Simulation summary

Within PBE+D4, red copper oxide (Cu2O) (Fm-3m, cubic) (remark: doubtful: the cell is unstable against strain in DFT) is found to have a second-order elastic constant C11 of 158.8 GPa, a second-order elastic constant C12 of 114.0 GPa and a second-order elastic constant C44 of -25.30 GPa.
bcc elemental ruthenium was studied in DFT-PBEsol (remark: doubtful: the cell is unstable against strain in DFT), where its second-order elastic constant C11 equals 56.69 GPa, its second-order elastic constant C12 equals 449.5 GPa and its second-order elastic constant C44 equals 195.3 GPa.
CdSnO2 (I4mm) was studied in CHGNet 0.3.0 (machine-learned potential) (remark: doubtful: it relaxed to a cell whose proportions differ from the given one's by over 8%), where its second-order elastic constant C11 equals 56.80 GPa, its second-order elastic constant C12 equals 38.86 GPa, its second-order elastic constant C13 equals 3.14 GPa, its second-order elastic constant C33 equals 8.68 GPa and its second-order elastic constant C44 equals -4.36 GPa.
Within EAM (force field), bcc aluminium (P = 2 GPa) is found to have a second-order elastic constant C11 of 59.85 GPa, a second-order elastic constant C12 of 70.81 GPa and a second-order elastic constant C44 of 28.13 GPa.